crystal & system & method & integrated spin magnetization in the atom's Voronoi volume [electrons] \\
\hline
m-ZrO$_{2}$ & oxygen–zirconium divacancy, charge -3, spin 1/2, on the O site with 3 Zr at a mean 2.09 Å, about C1 symmetry, nucleus: O with 4 Zr at 2.12 to 2.28 Å, 4.93 Å from the atom with the most spin & r²SCAN on HSE06 geometries & 0.010 \\